Crystal; Case; Method; Remark; Charge state stable throughout the band gap of Si₀.₇₅Ge₀.₂₅ [e]
a Ge dangling bond (backed by two Si and one Ge) with added F near the interface of SiO2 on relaxed Si0.75Ge0.25(001); 0.9 Å into the Si0.75Ge0.25 from interface 1; HISS; "one site in one model; shallow levels aren't counted; a lower structure may be missing"; 0.00